{"compound": "Si hopping along Si⁰-Si³⁺-O at a Si(110)/SiO2 interface, model A (entry 5: Si-Si 2.39 Å, Si-O-Si 129°)", "method": "r²SCAN (CP2K, relaxed)", "energy after the jump minus energy before [eV]": -0.03}
{"compound": "germanium migration along the Si⁰–Si³⁺–O pathway in model A of the interface between (001) silicon and SiO2 (entry 1, with Si–Si bond length 2.39 Å and Si–O–Si bond angle 118°) under an applied strain of +3.2%", "method": "hybrid DFT (HSE06)", "energy after the jump minus energy before [eV]": 1.74}
{"compound": "B hopping along Si²⁺-O-Si³⁺ at a Si(001)/SiO2 interface, model B (across 19: Si-O-Si 148°) at +3.0% strain", "method": "PET-MAD (a learned potential)", "energy after the jump minus energy before [eV]": 0.810}